Task: estimate the r²SCAN+rVV10 result for the reaction [C2H3O2]* + HfCp2Cl2 → Cl* + [C2H3O2]Hf(C5H5)2Cl (HfCp2Cl2 = dichlorobis(cyclopentadienyl)hafnium) at a full inhibitor layer of acetic acid (bound by AcOH + NH2* → C2H3O2* + NH3; 4.3 per nm²) on NH2/NH-terminated amorphous Si3N4 (4.3 NH2/nm², 4.3 NH/nm²) (1.16 nm² of surface per supercell) (remark: not checked against measurements; from a constrained structure, not a true saddle; its edge-sharing tetrahedra may be unusually reactive; one patch of a glass that a learned potential made; the slab has a lower form).
Answer: transition-state energy referenced to the reactants at infinite separation 1.61 eV and activation barrier relative to the adsorbed state 2.53 eV

Task: estimate the r²SCAN+rVV10 result for the reaction Si-H + HBr → Si-Br + H2 of one molecule with one Si-H bond in hydrogenated amorphous silicon carbonitride (SiCN:H) with 39% H (modelled as Si36N22C28H54) (mean over 3 typical bonds) (remark: barely checked against measurements; the glass is a bond-switching model; probably about 0.2 eV too low, to judge by coupled cluster on molecules).
Answer: ΔE‡ (relative to the separated gas molecule and glass) 0.87 eV and ETS − E(lowest state of the molecule beside the bond) 1.34 eV

Q: What does rev-vdW-DF2//r²SCAN+rVV10 give for the reaction O-[C3H9Si]* + Ru(EtCp)2 → O-Ru(EtCp)* + [C3H9Si]EtCp (Ru(EtCp)2 = bis(ethylcyclopentadienyl)ruthenium) at a full inhibitor layer of (dimethylamino)trimethylsilane (bound by SiMe3(NMe2) + H* → SiC3H9* + C2H7N; 3.4 per nm²) on a-TiO2 slab with 4.1 surface OH per nm² (1.46 nm² of surface per supercell) (remark: not checked against measurements; a higher saddle may lie on the way; one patch of a glass that a learned potential made)?
A: The transition-state energy referenced to the reactants at infinite separation is 3.44 eV and the activation barrier relative to the adsorbed state is 4.10 eV.

Task: estimate the r²SCAN+rVV10 result for the reaction Si-Si + H2O → Si-OH + H-Si of one molecule with one Si-Si bond in Si44O66 model of amorphous SiOₓ with x = 1.5 (for a typical Si–Si bond of 2.31 Å, with 1 O and 3 Si neighbors on the attacked atom and 3 O and 1 Si on the leaving atom, whose other bonds make angles of 105°, 111° and 116° with this bond) (remark: barely checked against measurements; the glass is a bond-switching model; other bonds change too; probably about 0.2 eV too low, to judge by coupled cluster on molecules).
Answer: ΔE‡ (relative to the separated gas molecule and glass) 1.82 eV and ETS − E(lowest state of the molecule beside the bond) 2.47 eV

Q: What does r²SCAN+rVV10 give for the reaction [C6H6N]* + Ru(tmm)(CO)3 → [C6H6N]Ru(tmm)(CO)2* + CO (Ru(tmm)(CO)3 = tricarbonyl(trimethylenemethane)ruthenium) at a full inhibitor layer of aniline (bound by aniline + OH* → C6H6N* + H2O; 4.5 per nm²) on a-Al2O3 slab with 7.2 surface OH per nm² (1.11 nm² of surface per supercell) (remark: not checked against measurements; from a constrained structure, not a true saddle; one patch of a glass that a learned potential made; the slab has a lower form)?
A: The transition-state energy referenced to the reactants at infinite separation is 6.69 eV and the activation barrier relative to the adsorbed state is 7.17 eV.

Task: estimate the optB88-vdW//r²SCAN+rVV10 result for the reaction [C11H19O2]* + HfCp(NMe2)3 → NMe2* + [C11H19O2]Hf(C5H5)(NMe2)2* (HfCp(NMe2)3 = (cyclopentadienyl)tris(dimethylamido)hafnium) at a full inhibitor layer of 2,2,6,6-tetramethyl-3,5-heptanedione (enol) (bound by Hthd + OH* → C11H19O2* + H2O; 1.4 per nm²), less one molecule per cell, on a-SiO2 slab with 4.1 surface OH per nm² (1.45 nm² of surface per supercell) (remark: not checked against measurements; an unconfirmed saddle; one patch of a glass that a learned potential made; the slab has a lower form).
Answer: transition-state energy referenced to the reactants at infinite separation 1.63 eV and activation barrier relative to the adsorbed state 2.97 eV

Task: estimate the rev-vdW-DF2//r²SCAN+rVV10 result for the reaction HfCl4 → HfCl3* + Cl* at a full inhibitor layer of 1,2,4-triazole (bound by triazole → C2H3N3*; 3.8 per nm²) on bare Ru(0001) (1.57 nm² cell) (remark: not checked against measurements; an unconfirmed saddle; the inhibitors move aside, over an unknown barrier).
Answer: transition-state energy referenced to the reactants at infinite separation -1.36 eV, activation barrier relative to the adsorbed state 0.80 eV and change in transition-state energy due to the inhibitor (inhibited − uninhibited, most favorable site on each) 0.96 eV

Task: estimate the rev-vdW-DF2 on r²SCAN+rVV10 geometries result for the reaction Si-H + HBr → Si-Br + H2 of one molecule with one Si-H bond in SiN:H (amorphous, H content 20 at.%, model Si44N62H26) (at one bond of length 1.48 Å chosen for a low saddle-point energy, nearest-neighbour distances of the attacked Si 1.48 Å (H) and 1.74, 1.75, 1.78 Å (N), leaving H coordinated to 1 Si) (remark: barely checked against measurements; the glass is a bond-switching model; probably about 0.2 eV too low, to judge by coupled cluster on molecules).
Answer: ΔE‡ (relative to the separated gas molecule and glass) 0.74 eV and ETS − E(lowest state of the molecule beside the bond) 1.48 eV

Task: estimate the r²SCAN+rVV10 result for the reaction HfCp(NMe2)3 → Hf(C5H5)(NMe2)2* + NMe2* (HfCp(NMe2)3 = (cyclopentadienyl)tris(dimethylamido)hafnium) at a full inhibitor layer of trimethylamine (bound by NMe3 → C3H8N* + ½ H2; 3.4 per nm²), less one molecule per cell, on bare (110) face of tungsten (1.48 nm² of surface per supercell) (remark: not checked against measurements; from a constrained structure, not a true saddle; the inhibitors move aside, over an unknown barrier).
Answer: transition-state energy referenced to the reactants at infinite separation 2.27 eV, activation barrier relative to the adsorbed state 3.35 eV and change in transition-state energy due to the inhibitor (inhibited − uninhibited, most favorable site on each) 5.24 eV

Q: What does optB88-vdW//r²SCAN+rVV10 give for the reaction Ru(tmm)(CO)3 → Ru(tmm)(CO)2* + CO (Ru(tmm)(CO)3 = tricarbonyl(trimethylenemethane)ruthenium) at a full inhibitor layer of 3-hexyne (bound by hexyne + H* → C6H11*; 2.7 per nm²), less one molecule per cell, on a-MoO3 surface (4.1 OH nm⁻²) representing the native oxide of molybdenum (1.46 nm² of surface per supercell) (remark: not checked against measurements; an unconfirmed saddle; one patch of a glass that a learned potential made)?
A: The transition-state energy referenced to the reactants at infinite separation is 0.90 eV, the activation barrier relative to the adsorbed state is 1.95 eV and the change in transition-state energy due to the inhibitor (inhibited − uninhibited, most favorable site on each) is -0.01 eV.

Task: estimate the r²SCAN+rVV10 result for the reaction Ru(PhEt)(Et-chd) → C16H21Ru* + H* (by C-H scission; Ru(PhEt)(Et-chd) = (1-ethyl-1,4-cyclohexadiene)(ethylbenzene)ruthenium) on bare (110) face of molybdenum (1.12 nm² of surface per supercell) (remark: this method missed its lab check on barriers; crowded by its periodic images).
Answer: transition-state energy referenced to the reactants at infinite separation -4.14 eV

Task: estimate the r²SCAN on r²SCAN+rVV10 geometries result for the reaction B-O + H2O → B-OH + H-O of one molecule with one B-O bond in borophosphosilicate glass (Si28B6P4O75, B:P:Si = 3:2:14) (typical-bond average, N = 3) (remark: barely checked against measurements; the glass is a bond-switching model; probably about 0.2 eV too low, to judge by coupled cluster on molecules).
Answer: ΔE‡ (relative to the separated gas molecule and glass) 0.97 eV and ETS − E(lowest state of the molecule beside the bond) 1.33 eV

Task: estimate the rev-vdW-DF2//r²SCAN+rVV10 result for the reaction Hf(NMe2)4 → C8H23HfN4* + H* (by C-H scission; Hf(NMe2)4 = tetrakis(dimethylamido)hafnium) at a full inhibitor layer of acetic acid (bound by AcOH + OH* → C2H3O2* + H2O; 3.8 per nm²) on model ruthenium native oxide, disordered RuO2 on Ru(0001), OH density 3.8 per nm² (1.57 nm² of surface per supercell) (remark: not checked against measurements; its electronic state is in doubt; one patch of a glass that a learned potential made).
Answer: transition-state energy referenced to the reactants at infinite separation 0.26 eV, activation barrier relative to the adsorbed state 1.26 eV and change in transition-state energy due to the inhibitor (inhibited − uninhibited, most favorable site on each) 1.82 eV

Q: What does r²SCAN+rVV10 give for the reaction Si-Si + HF → Si-F + H-Si of one molecule with one Si-Si bond in hydrogenated amorphous silicon carbide (SiC:H) with 42% H (modelled as Si40C44H60) (at one 2.47 Å bond picked for a low transition state, with the attacked Si bonded to 3 C and 1 Si, and the leaving Si to 3 C and 1 Si at angles of 101°, 110° and 119° to the bond) (remark: barely checked against measurements; the glass is a bond-switching model; other bonds change too; probably about 0.2 eV too low, to judge by coupled cluster on molecules)?
A: The ΔE‡ (relative to the separated gas molecule and glass) is 0.87 eV and the ETS − E(lowest state of the molecule beside the bond) is 0.68 eV.

Task: estimate the rev-vdW-DF2//r²SCAN+rVV10 result for the reaction [C5H7O2]* + MoCl5 → Cl* + [C5H7O2]MoCl4* at a full inhibitor layer of acetylacetone (enol) (bound by Hacac + OH* → C5H7O2* + H2O; 2.8 per nm²) on native cobalt oxide, modelled as wurtzite CoO(0001) with 5.7 bridging OH/nm² (1.40 nm² of surface per supercell) (remark: not checked against measurements; from a constrained structure, not a true saddle; its electronic state is in doubt; this method nearly closes the oxide's gap).
Answer: transition-state energy referenced to the reactants at infinite separation -0.52 eV and activation barrier relative to the adsorbed state 2.52 eV

Q: What does r²SCAN+rVV10 give for the reaction P-O + H2O → P-OH + H-O of one molecule with one P-O bond in PSG with a cation fraction P/(P + Si) of 1/9 (model Si32P4O74) (lowest of all such bonds tested) (remark: barely checked against measurements; the glass is a bond-switching model; probably about 0.2 eV too low, to judge by coupled cluster on molecules; a higher saddle may lie on the way; the H passes by way of another atom)?
A: The ΔE‡ (relative to the separated gas molecule and glass) is 0.69 eV.